Computed values

## Bi4STe4Se [Cm]
GFN1-xTB (tight binding) results
shear modulus (Hill average): 25.75 GPa
Young's modulus (Hill average): 68.59 GPa
highest zone-centre vibration of the computed cell: 248.5 cm⁻¹
energy of mixing from Bi4STe5 and Bi4SSe5 in the Cm structure: -10.70 meV/atom
Poisson's ratio (Hill average): 0.332
longitudinal speed of sound in a polycrystal: 3.424 km/s

## Ba2MgP2 [Ibam]
r2SCAN results
lattice constant a: 7.061 Å
lattice constant b: 13.13 Å
lattice constant c: 6.491 Å

## hexagonal Y$_6$Ga$_2$Al [P$\bar{6}$2m], (10$\bar{1}$0)-oriented surface, 20.2 Å thick
BEEF-vdW results
density of states within about 0.2 eV of the Fermi level: 1.415 states/eV per atom

## ZrTi5BSb2 [Amm2]
vdW-DF-C09 results
remark: doubtful: it includes the strain energy of another functional's geometry
energy of mixing from Ti6BSb2 and Zr6BSb2 in the P-62m structure: -9.150 meV/atom

## rhombohedral LaPd$_2$Ga [R$\bar{3}$m], (11$\bar{2}$0)-oriented surface, 6.6 Å thick
PBEsol results
surface energy: 1.25 J/m²

## monoclinic Ni$_3$AgSn$_2$Bi [Cm], (010)-oriented surface, 4.2 Å thick
PBEsol results
surface energy: 1.00 J/m²

## tetragonal VSiTe [P4/nmm], nanosheet, 2 ML
rVV10 results
density of states within about 0.2 eV of the Fermi level: 0.680 states/eV per atom

## WAl, (001) film, about 12 Å thick ({100} on the underlying cubic axes), with Pt for the outermost Al
optB88-vdW results
density of states within about 0.2 eV of the Fermi level: 0.671 states/eV per atom

## KBiTe2 [R-3m], (10-10) surface, 3.9 Å film
LDA results
remark: doubtful: it includes the strain energy of another functional's geometry
surface energy: 0.46 J/m²

## tetragonal Fr$_2$MgH$_4$ [I4/mmm], neutral vacant hydrogen site (6-fold site), 35-atom supercell
r2SCANh results
computed widest gap near the Fermi level: 2.353 eV
computed gap between filled and empty levels: 1.074 eV
net spin moment of the cell: 1 μB
largest spin moment on one atom: 0.023 μB

## orthorhombic Mg$_3$IrCu [Cmcm], (110)-oriented surface, 8.6 Å thick
r2SCAN results
surface energy: 1.24 J/m²

## tetragonal BaIrNiAs$_2$ [I$\bar{4}$m2], (100)-oriented surface, 4.0 Å thick
PBEsol results
surface energy: 0.87 J/m²

## hexagonal Zr$_2$RuGa$_3$ [P6$_3$/mmc], neutral ruthenium-on-zirconium antisite defect, 36-atom cell, chemical potentials of the pure elements
PET-MAD-S 1.6 (machine-learned potential) results
formation energy: 1.46 eV

## orthorhombic TiMoAl$_2$ [Imm2], (010)-oriented surface, 12.6 Å thick
mBEEF results
remark: doubtful: it includes the strain energy of another functional's geometry
surface energy: 1.92 J/m²

## trigonal HgSbP [P3m1], bismuth substitutional on antimony, substituted fraction x = 1/9
HSE06 results
density of states within about 0.4 eV of the Fermi level: 0.257 states/eV per atom

## D019 La$_3$Al, (0001)-oriented surface, 10.7 Å thick
HSE06 results
remark: doubtful: it includes the strain energy of another functional's geometry
surface energy: 0.84 J/m²

## monoclinic Sr$_2$ScBiO$_6$ [P2$_1$/c]
r2SCAN results
computed band gap: 2.66 eV

## tetragonal Pt$_5$InGe [P4/mmm], silver substitutional on platinum (12-fold site), substituted fraction x = 1/20
r2SCAN+SOC results
density of states within about 0.4 eV of the Fermi level: 0.363 states/eV per atom

## tetragonal SrPt$_2$CuGa [I$\bar{4}$m2], (100)-oriented surface, 8.3 Å thick
PBEsol+SOC results
density of states within about 0.2 eV of the Fermi level: 0.506 states/eV per atom

## rhombohedral Lu$_3$AlO$_6$ [R$\bar{3}$], neutral native lutetium interstitial, 40-atom supercell
r2SCAN+D4 results
net spin moment of the cell: 1 μB
largest spin moment on one atom: 0.124 μB

## Hf2CoSn [P21/m]
SevenNet-0 (machine-learned potential) results
remark: doubtful: it relaxed to a cell whose proportions differ from the given one's by over 8%
volume: 19.9 Å³ per atom

## tetragonal PaRu$_2$In [I4/mmm], -0.8% biaxial strain in the (001) plane
revTPSS results
remark: doubtful: the average over energy may be far from the value at the Fermi level itself, and can even change the other way
density of states within about 0.4 eV of the Fermi level: 0.886 states/eV per atom

## In2AlAs3 [Imm2], (010) surface, 18.9 Å film
HSE06@PBE results
computed smallest direct gap: 1.333 eV

## Lu2O2Se [P-3m1]
PBEsol results
computed band gap: 1.97 eV

## CsTiTe2 [C2/c], (001) surface, 5.9 Å film
r2SCAN results
magnetic moment: 0.25 μB per atom

## monoclinic Au$_3$Sn$_2$Sb$_2$ [C2/m], (110)-oriented surface, 4.0 Å thick
vdW-DF3-opt1 results
remark: doubtful
density of states within about 0.2 eV of the Fermi level: 0.499 states/eV per atom

## In2CuMnS4 [I-42m]
HSE06 results
density of states within about 0.4 eV of the Fermi level: 0.289 states/eV per atom
spin polarisation near the Fermi level: -23.46 %
largest spin moment on one atom: 4.470 μB

## MgHgZnSe3 [P3m1], Tl substituting for Hg, 1 in 4
r2SCAN+D3(BJ)-ATM results
remark: doubtful: the moment doesn't fit the electron count, so bands are partly filled on this k-mesh
net spin moment of the cell: 0.778 μB
largest spin moment on one atom: 0.153 μB

## monoclinic Sc$_6$O$_5$ [C2/m]
PBEsol results
density of states within about 0.4 eV of the Fermi level: 0.459 states/eV per atom
shear modulus (Hill average): 93.27 GPa
Young's modulus (Hill average): 235.8 GPa
Poisson's ratio (Hill average): 0.264
longitudinal speed of sound in a polycrystal: 8.075 km/s
transverse speed of sound in a polycrystal: 4.570 km/s

## GdP, film with its surfaces parallel to the (001) planes, thickness ≈ 8 Å, Zr substituted for the outermost Gd
PBEsol results
magnetic moment: 1.15 μB per atom

## rhombohedral Ag$_3$CuO$_2$ [R$\bar{3}$m], sulfur substitutional on oxygen, substituted fraction x = 1/8
HSE06 results
computed widest gap near the Fermi level: 1.410 eV
computed gap between filled and empty levels: 1.410 eV

## monoclinic Sr$_5$SnS$_6$ [C2/m]
HSE06 results
density: 3.816 g/cm³
mean distance to the nearest neighbour: 2.993 Å
lattice constant a: 7.363 Å
lattice constant b: 12.76 Å
lattice constant c: 7.363 Å
β of the conventional cell: 109.5 °